1. Ca₂Ag₃Ga₂ [C2/m]: r2SCAN CIELAB lightness 84, a* value 2, yellowness (b*) 3, chroma (C*_ab) 4
2. Tb₈Rh₅C₁₂ [C2/m]: r2SCAN elastic stiffness constant C44 60.2 GPa, elastic stiffness constant C55 77.0 GPa, elastic stiffness constant C66 53.2 GPa, elastic stiffness constant C15 -27.9 GPa, elastic stiffness constant C25 8.5 GPa, elastic stiffness constant C35 -33.0 GPa
3. KWO(P₂O₇) [P2₁/c]: r2SCAN+U energy separation between the spin-up and spin-down valence band maxima 1.88 eV, energy separation between the spin-up and spin-down conduction band minima 0.45 eV
4. Zr₃Ni₅ [Cmcm]: r2SCAN R at λ = 450 nm 55 %, R at λ = 550 nm 60 %, R at λ = 633 nm 60 %, R at λ = 650 nm 60 %
5. BiAl(BO₃)₂ [C2]: r2SCAN bulk modulus B 30 GPa
6. Y₂Au₃Sn₂ [R3̄m]: r2SCAN mean Y Bader volume 15.7 Å^3, mean Au Bader volume 26.2 Å^3, mean Sn Bader volume 23.5 Å^3
7. CaCrF₅ [C2/c]: r2SCAN+U dE_g/dP 20.8 meV/GPa, theoretical band-gap deformation potential dE_g/d ln V -1.67 eV, theoretical direct-gap volume deformation potential a_V -1.67 eV, logarithmic volume derivative of the magnetic moment 0.05, inverse volume compressibility 80.5 GPa
8. Ti₅GeSb₃ [P6₃/mcm]: r2SCAN resistivity–mean free path product along the worst axis 29.4 ×10⁻¹⁶ Ω m²